At the WC level, Ga2Al2N3P [R3m] shows a density of states within about 0.4 eV of the Fermi level of 0.095 states/eV per atom.

At the r2SCAN level, tetragonal ordered Cs$_{0.5}$K$_{0.5}$GaPb [P4mm] shows a density of states within about 0.4 eV of the Fermi level of 0.285 states/eV per atom.

At the optB88-vdW level, rhombohedral ZrSe$_{2}$ (zirconium(IV) selenide) [R3m] shows a density of states within about 0.4 eV of the Fermi level of 0.534 states/eV per atom, a shear modulus (Hill average) of 17.11 GPa, a Young's modulus (Hill average) of 44.35 GPa, an elastic constant C11 of 115.0 GPa, an elastic constant C12 of 43.62 GPa and an elastic constant C13 of 10.14 GPa.

According to PBEsol, CrCoSi [P63/mmc] has a density of states within about 0.4 eV of the Fermi level of 1.115 states/eV per atom, a spin polarisation near the Fermi level of 23.76 % and a largest spin moment on one atom of 1.336 μB.

According to WC, rhombohedral O$_{2}$Pb$_{3}$Sn$_{2}$Sr$_{3}$ [R$\bar{3}$m] (superlattice, 1/1 stacking) has a density of states within about 0.4 eV of the Fermi level of 0.318 states/eV per atom.

According to MVS, Hf2Ti2In2AlGa [Pmm2] (1 + 1 superlattice) has a density of states within about 0.4 eV of the Fermi level of 0.670 states/eV per atom.

At the vdW-DF-cx level, cubic Ag$_{3}$Pt [Pm$\bar{3}$m] (remark: doubtful) shows a density of states within about 0.4 eV of the Fermi level of 0.289 states/eV per atom.

At the TASK level, tetragonal ordered FeCo$_{2}$Al$_{0.5}$Ga$_{0.5}$ [P4/nmm] (superlattice, 2/2 stacking) shows a density of states within about 0.4 eV of the Fermi level of 0.490 states/eV per atom, a spin polarisation near the Fermi level of -31.04 % and a largest spin moment on one atom of 3.075 μB.

At the rSCAN level, fluorite-type nickel disilicide shows a density of states within about 0.4 eV of the Fermi level of 0.271 states/eV per atom.

At the AM05 level, orthorhombic ordered Ta$_{2.5}$Nb$_{2.5}$Mn [Pmma] (superlattice, 2/2 stacking) shows a density of states within about 0.4 eV of the Fermi level of 1.020 states/eV per atom.

According to HSE06, HfTe2 [P63mc] has a density of states within about 0.4 eV of the Fermi level of 0.200 states/eV per atom.

At the r2SCAN level, orthorhombic nickel monogermanide shows a density of states within about 0.4 eV of the Fermi level of 0.308 states/eV per atom.

At the PBEsol level, monoclinic HfSc$_{3}$ [P2$_{1}$/m] (remark: doubtful: the average over energy may be far from the value at the Fermi level itself, and can even change the other way) shows a density of states within about 0.4 eV of the Fermi level of 1.469 states/eV per atom.

According to HSE03, tetragonal CoMnN$_{2}$ [P$\bar{4}$m2] (superlattice, 1/1 stacking) has a density of states within about 0.4 eV of the Fermi level of 0.377 states/eV per atom.

At the rSCAN level, Rh3Pt [I4/mmm] shows a density of states within about 0.4 eV of the Fermi level of 1.483 states/eV per atom.

According to SCAN, tetragonal In$_{2}$SnSrZn [I4mm] has a density of states within about 0.4 eV of the Fermi level of 0.265 states/eV per atom.